We ran r2SCAN on a Sc_Ga-Hᵢ pair in wurtzite GaN (P6₃mc) (charge state -1) (remark: such values missed their lab check) and found that its initial-state N 1s core-level binding energy shift relative to the pristine crystal for an atom 2.0 Å from the defect center is -0.90 eV, its mean initial-state N 1s binding energy shift of 2 atoms at 2.1 Å from the defect centre, relative to the pristine crystal is -1.14 eV, its nitrogen 1s initial-state core-level shift (CLS) in binding energy with respect to the pristine crystal, for the one atom with the lower value among 2 inequivalent types 3.0 Å from the center of the defect is -0.73 eV, its mean N 1s BE shift vs. defect-free bulk in the initial-state approximation (2 atoms 3.0 Å from the defect centre, higher-valued of 2 groups at this distance) is -0.51 eV and its initial-state N 1s core-level binding energy shift relative to the pristine crystal for an atom 3.1 Å from the defect center is -0.91 eV. We ran r2SCAN on a Ge_Al-Si_Al pair in wurtzite AlN (charge state -2) (remark: such values missed their lab check) and found that its initial-state N 1s core-level binding energy shift relative to the pristine crystal for an atom 1.5 Å from the defect center is -1.84 eV, its initial-state N 1s core-level binding energy shift relative to the pristine crystal for an atom 2.1 Å from the defect center is -0.01 eV, its initial-state N 1s core-level binding energy shift relative to the pristine crystal for an atom 2.4 Å from the defect center is -1.36 eV, its initial-state N 1s core-level binding energy shift relative to the pristine crystal for an atom 2.5 Å from the defect center is -1.42 eV, its mean initial-state N 1s binding energy shift of 2 atoms at 3.2 Å from the defect centre, relative to the pristine crystal is -0.12 eV and its initial-state N 1s core-level binding energy shift relative to the pristine crystal for an atom 4.0 Å from the defect center is -2.14 eV.